Computed values

DFT (PBE) predicts that PbCdSeTe in Pmm2, #25 has a min. optical phonon freq. at Γ (imag. as negative) of 30.28 1/cm, an average ε_∞ of 8.342 and a polarization-averaged long-wavelength refractive index of 2.888.